crystal & symmetry & theory & bulk modulus [GPa] \\
\hline
MoTa4As4 & I4/m, #87 & r2SCAN & 139 \\
AgPd & P4/nmm, #129 & r2SCAN & 139 \\